Simulation summary

DFT (PBEsol) run on Ti-Co-Ag compound TiCo4Ag3 (I4/mmm) (remark: doubtful) finished: formation enthalpy = 0.26 eV/atom
DFT (PBEsol) run on Rb2SeCl4I2 (I4/mmm) finished: formation enthalpy = -1.10 eV/atom